Simulation summary

r²SCAN run on MoSi2 in I4/mmm, C11b crystal, compressed along [001], cell otherwise free to relax finished: Mo-Si bond length (most elongated or least shortened bond) under a compressive strain of 10% = 2.587 Å, Mo-Si bond length (most elongated or least shortened bond) under a compressive strain of 12% = 2.589 Å, Mo-Si bond length (most elongated or least shortened bond) under a compressive strain of 14% = 2.594 Å, Mo-Si bond length (most elongated or least shortened bond) under a compressive strain of 16% = 2.603 Å